First-principles data

1. monoclinic ordered Hf0.5Zr0.25Ti0.25Se2 (C2/m), 2D sheet, 1 layer: HSE12s theoretical electronic band gap 0.87 eV